Simulation summary

Q: What does r2SCAN+rVV10 give for SrY2Te4 in P2/m?
A: The hole effective mass along the a axis is 0.28 m0, the mh* (∥ b) is 0.53 m0 and the hole effective mass perpendicular to the ab plane is 1.5 m0.